* GaN3Sc2(10-10) slab in No. 164, 10.8 Å film: RPBE VBM depth below vacuum 4.1 eV